Simulation summary

gaseous TiH(N(CH3)2)2Cp by ωB97X-D3(BJ) → dipole moment 1.60 D
GaCl3 adsorbed on Ir(111), with a quarter layer of O in fcc hollows (2×2), coverage 0.98 per nm², reacted: split into GaCl2 (on Ir) and Cl (on Ir), 1 Ga-Cl bond opened by vdW-DF2 (remark: not checked against measurements; counts from the monomer, though the vapour can be largely dimers; other products may be lower) → reactive adsorption energy from the gas (negative if exothermic) -1.31 eV
Si-doped polar orthorhombic Hf₀.₅Zr₀.₅O₂ (Pca2₁) with Si on 6.25% of cation sites, stress-free, one quasi-random Hf15Zr15Si2O64 cell, single domain, axis 1 the long one and 3 along the polarization as counted from fluorite by DFT (LDA) (remark: not checked against measurements) → piezoelectric constant e33 -1.65 C/m², piezoelectric constant e31 -1.48 C/m², piezoelectric constant e32 -1.50 C/m², piezoelectric constant e15 -0.16 C/m², piezoelectric constant e24 1.12 C/m²
hexagonal gallium mononitride, B-for-Ga substitution (B_Ga), charge 0, C3v symmetry, local vibrational mode: the 2nd highest of 4, degenerate by DFT-r2SCAN (remark: may lie within the host's longitudinal optical band) → share of the mode's kinetic energy (on the defect's B) 0.34, share of the mode's kinetic energy (on an N 1.66 Å from the defect's B, the higher in share of 2 such) 0.12, share of the mode's kinetic energy (on an N 1.66 Å from the defect's B, the lower in share of 2 such) 0.12, share of the mode's kinetic energy (on an N 1.68 Å from the defect's B) 0.09, angle of the motion from the c axis (for the defect's B) 54 degrees
C (carbon) (Fd3̄m, no. 227), substitutional Rh (Rh_C), charge +1, no free-carrier scattering by HSE06 (partly with r2SCAN force constants) + T-matrix and Boltzmann transport (remark: the same calculation in r2SCAN missed its lab check on dopants that give free carriers; from a small supercell, whose images affect the defect strongly) → threshold defect concentration (lowering the lattice thermal conductivity at 300 K by 10%) 1.4e+18 cm⁻³, threshold defect concentration (lowering the lattice thermal conductivity at 300 K by 50%) 2.2e+19 cm⁻³
aqueous conversion of [Ru(C4H3O6)(H2O)3] (octahedral, doublet, ligand bound by 1 alcohol O and 2 carboxyl O, protonated at alcohol O) to [Ru(C4H4O6)(OH)(H2O)3] (octahedral, doublet, ligand bound by 1 alcohol O and 1 carboxyl O, protonated at alcohol O and carboxyl O), balanced by liquid water; ligand, in any protonation state: L-tartrate by r2SCAN-D4/SMD//B3LYP-D4 with no outer waters (remark: not checked against measurements) → standard Gibbs energy change at 25 °C 23.8 kJ/mol
beta-trisilicon tetranitride (P6₃/m, no. 176), Ge–O defect pair (Ge_Si–O_N), charge 0, spin 1/2, on the N site with 3 Si at a mean 1.73 Å, about Cs symmetry by DD-PBE0 on HSE06 geometries (remark: this charge is never the stable one) → net spin on all the Ge atoms 0.53 electrons, net spin on all the N atoms 0.45 electrons, net spin on all the O atoms 0.00 electrons, net spin on all the Si atoms 0.03 electrons
the aqueous cleavage of the Si-N bond of Si(OSiH3)3-NHSiH3 (a cluster model of silicon oxynitride) by HF2⁻, 3 further explicit waters, etchant at 1 mol/L, associative path by ωB97M-V/SMD//B3LYP-D4 (remark: this method missed its lab check; the change with temperature is unreliable; ωB97M-V's Si-N barriers are far below those from measured etch rates) → Gibbs energy barrier at 80 °C (largest rise from the reactants or any minimum reached first) 57.1 kJ/mol, log10 of the Eyring rate per bond in s⁻¹ (80 °C, 1 mol/L of etchant) 4.4
gaseous RuO2I, name: iododioxoruthenium by B2GP-PLYP-D3(BJ)//ωB97X-D3(BJ) (remark: not checked against measurements; a ground state's spin is unsure) → adiabatic ionization energy 9.73 eV
decomposition of adsorbed AlH(N(CH₃)₂) into adsorbed Al(N(CH₃)₂) and an adsorbed H atom on Mo(110) by rev-vdW-DF2 → Al-H distance in the transition state (breaking bond) 2.23 Å, magnitude of the transition state's imaginary frequency (rigid slab) 318 cm-1, net Bader charge on the adsorbate in the transition state -0.19 e, zero-point correction to the forward barrier -0.02 eV
InGaZnO₄ (indium gallium zinc oxide) (P2/m, no. 10), W–F defect pair (W_In–Fᵢ), Ga and Zn ordered in rows, charge +2, on the In site with 6 O at 2.17 to 2.23 Å, atom: F with 2 In at 2.18 to 2.23 Å, 2 Zn at 2.18 to 2.65 Å and 6 O at 2.24 to 2.62 Å, part of the defect by HSE06 ΔSCF on r2SCAN geometries (remark: such values missed their lab check, which had only other elements) → core-level F 1s binding-energy shift (relative to F on O's site at charge +1) -1.24 eV
Σ59 (7-13)[11-2] symmetric tilt grain boundary in rock-salt MgO by DFT-r2SCAN (remark: not checked against measurements) → work of separation to the crystal's plain, relaxed faces 2.63 J/m², work of cleaving the perfect crystal on the boundary's planes 4.92 J/m²
gaseous WCp2H2⁻, doublet, anion of: bis(cyclopentadienyl)dihydridotungsten by ωB97X-D3(BJ) (remark: the ion is at best metastable) → highest Hirshfeld spin population on one cyclopentadienyl ligand 0.31, Hirshfeld spin population on each lone H on the central W 0.01
4H-carborundum, Be-for-C substitution (Be_C), on the 2a site with 4 Si neighbours at a mean 1.89 Å by r2SCAN with HSE06 band edges (remark: such peaks were too low in GaN) → emission peak if radiative (hole capture at charge -1) 1.44 eV
amorphous 1:3:6 indium-gallium-zinc oxide, Zn atom (bonded to 4 O at 1.93 to 2.01 Å), defect-free, quenched sample 2 by DFT-r2SCAN (remark: such values missed their lab check; a learned potential made the glass) → quadrupole coupling C_Q of ⁶⁷Zn 29.4 MHz, field-gradient asymmetry η 0.63
SiO₂ on pseudomorphic Si₀.₇₅Ge₀.₂₅(001) with the in-plane lattice constant of Si, Si dangling bond (backed by two Si and one Ge, a model of the Pb1 centre) near the interface, 1.0 Å into the Si0.75Ge0.25 from interface 1, total charge 0, reaction: Si-H + H2O → Si-OH + H2 by r2SCAN+rVV10 (remark: one path at one site in one model; the products have a lower arrangement; not checked against measurements) → reverse barrier 1.47 eV, reaction energy (final less initial state) 0.59 eV
gas-phase reaction SnCl4 + H2O → SnCl3(OH) + HCl by PBE0-D3(BJ) → magnitude of the transition state's imaginary frequency 540 cm-1, O-H distance in the transition state (breaking bond) 1.322 Å, Sn-Cl distance in the transition state (breaking bond) 2.852 Å, Cl-H distance in the transition state (forming bond) 1.452 Å, Sn-O distance in the transition state (forming bond) 2.022 Å
aqueous cleavage of the Si-H bond of Si(OH)-H on an edge of a ten-atom cage cut from silicon and capped with H, as on a (100) face (a cluster model of silicon) by F⁻, 3 further explicit waters, etchant at 1 mol/L, associative path by ωB97M-V/SMD//B3LYP-D4 (remark: this method missed its lab check) → Gibbs energy of the reactant complex relative to the separated reactants (25 °C) 17.6 kJ/mol, Gibbs energy of the intermediate relative to the separated reactants (adduct, 25 °C) 25.2 kJ/mol, Gibbs energy of the second transition state relative to the separated reactants (Si-H breaks and 2 H transfers, 25 °C) 86.4 kJ/mol, Gibbs energy of the product complex relative to the separated reactants (25 °C) -44.7 kJ/mol
SiMe3Cl adsorbed on bare α-MoO3(010), coverage 0.77 per nm², reacted: split into SiC2H6Cl (on O) and CH3O (with O from the surface, unbound), 1 Si-C bond opened by HSE06-D3//r2SCAN+rVV10 (remark: not checked against measurements; other products may be lower) → reactive adsorption energy from the gas (negative if exothermic) -0.78 eV
clean tungsten (110) surface, reaction Hf(MeCp)2Me(OMe) → Hf(MeCp)2(OMe)* + Me* (Hf(MeCp)2Me(OMe) = methoxo(methyl)bis(methylcyclopentadienyl)hafnium) at a full inhibitor layer of ethanol (bound by EtOH → C2H5O* + ½ H2; 6.7 per nm²), 1.48 nm² cell, gas at 10 Pa by transition-state theory on optB88-vdW//r2SCAN+rVV10 (remark: not checked against measurements; an unconfirmed saddle; the inhibitors move aside, over an unknown barrier; with estimated vibrations) → log10 of the rate constant of the reaction from the adsorbed state in s⁻¹ (250 °C) -16.1
H₂O₂ adsorbed on Si(100)-(2×1) with one NH₂ and one H per dimer, all NH₂ on the same side of the row, coverage 0.85 per nm², intact by RPBE-D3//r2SCAN+rVV10 (remark: not checked against measurements; at best metastable, as a reacted form is lower in r2SCAN+rVV10) → adsorption energy (negative if bound) -0.53 eV
amorphous SiO₂ with 4.1 OH per 100 Å² of surface, reaction O-H* + MoO2Cl2 → O-MoO2Cl* + HCl at a full inhibitor layer of ethanol (bound by EtOH + OH* → C2H5O* + H2O; 3.4 per nm²), less one molecule per cell,, 1.45 nm² cell by r2SCAN+rVV10 (remark: one patch of a glass that a learned potential made; the slab has a lower form) → Bader charge of the reacting O atom at the transition state -1.43 e, Bader charge of the reacting H atom at the transition state 0.51 e, Bader charge of the reacting Mo atom at the transition state 2.60 e, Bader charge of the reacting Cl atom at the transition state -0.57 e
PH₃ on Cu(111) by detailed balance with unit sticking on rev-vdW-DF2 (remark: this method missed its lab check on binding energies) → log10 of the desorption rate constant in s⁻¹ (200 °C) 7.4, log10 of the desorption rate constant in s⁻¹ (300 °C) 8.7, log10 of the desorption rate constant in s⁻¹ (400 °C) 9.5
cubic perovskite strontium titanium trioxide, Ga-for-Ti substitution (Ga_Ti) by DFT-r2SCAN (remark: this charge state isn't settled) → distance from the Ga atom to its nearest neighbour, O (charge 0) 1.93 Å, displacement of the Ga atom from the lattice site (charge 0) 0.05 Å